Computed values

GaBNAs (P-6m2, hexagonal), biaxial ε_∥ = -2%, (0001) plane
functional: LC-ωPBE
calculated E_gap: 4.09 eV